First-principles data

With DFT (r2SCAN), we obtain for a (001)-oriented CrSbS3 surface (Pnma, #62) (12.5 Å thick film) a largest local magnetic moment (spin contribution) of 2.936 Bohr magnetons.

With optB88-vdW+U, we obtain for Ba2UMnS6 (Fm-3m) a largest local magnetic moment (spin contribution) of 4.217 Bohr magnetons.

Calculations on a (110)-oriented MgVO3 surface (Cmcm, #63) (4.7 Å thick film) with N12-SX yield a largest local magnetic moment (spin contribution) of 0.815 Bohr magnetons.

Calculations on Ba3HfTiMnO9 (P3m1, #156) with PBEsol+SOC yield a largest local magnetic moment (spin contribution) of 2.632 Bohr magnetons, a magnitude of the largest atomic orbital magnetic moment of 0.025 Bohr magnetons and a ΔE_mix vs. P-3m1 Ba3Hf2MnO9 and P-3m1 Ba3Ti2MnO9 of 0.865 meV per atom.

Calculations on HCrO2 (Cc) with DFT (r2SCAN) yield a largest local magnetic moment (spin contribution) of 2.526 Bohr magnetons.

Calculations on lukechangite-(Ce) (Na3Ce2C4O12F) with MGGAC yield a largest local magnetic moment (spin contribution) of 1.022 Bohr magnetons.

With SOGGA, we obtain for Ni2GeO4 (I4_1/amd, #141) a largest local magnetic moment (spin contribution) of 1.540 Bohr magnetons. In experiments on Ni2GeO4 (spinel, Fd-3m), the ordered moment is 2.2 μB (for Ni, neutron diffraction).

With DFT (r2SCAN), we obtain for a Sb_Te center in CsRbHgTe (F-43m, #216) (substituted fraction x = 1/8) (remark: doubtful: differences from other cells or methods may come from unequal k-meshes, smearings or other settings) a largest local magnetic moment (spin contribution) of 0.706 Bohr magnetons.

With DFT (PBEsol), we obtain for Ba8BO15 (Cm, #8) (remark: doubtful: the moment doesn't fit the electron count, so bands are partly filled on this k-mesh) a largest local magnetic moment (spin contribution) of 0.059 Bohr magnetons.

Calculations on NiPSe3 (R-3, #148) with r2SCAN+D3(BJ) (remark: not the ground state) yield a largest local magnetic moment (spin contribution) of 1.333 Bohr magnetons.

Calculations on La3CuO6 (Cmc2_1, #36) with BEEF-vdW yield a largest local magnetic moment (spin contribution) of 0.782 Bohr magnetons.

With EV93, we obtain for FrNiBr3 (P63/mmc) a largest local magnetic moment (spin contribution) of 1.449 Bohr magnetons.

Calculations on tavorite-type HFeSO5 (C2/c) with rMS-RPBEl (remark: not the ground state) yield a largest local magnetic moment (spin contribution) of 4.202 Bohr magnetons. In the lab, HFeSO5 (Pnma) shows an ordered moment of 4.55 μB (for Fe, 4.2 K, neutron powder diffraction).

Calculations on TaNi7 (Fm-3m, #225) with DFT (r2SCAN) yield a largest local magnetic moment (spin contribution) of 0.967 Bohr magnetons.

With DFT (PBEsol), we obtain for a (11-20)-oriented InNiO3 surface (R3c, #161) (10.4 Å thick film) a largest local magnetic moment (spin contribution) of 0.852 Bohr magnetons.

With HISS, we obtain for the (110) surface of TiMnIrGe (F-43m) (8.4 Å film) a largest local magnetic moment (spin contribution) of 4.276 Bohr magnetons.